{"formula": "thallium cadmium sulfate (Tl₂Cd₂(SO₄)₃)", "sg": "P2₁3, No. 198", "xc": "LDA", "theoretical minimum direct band gap [eV]": 4.55}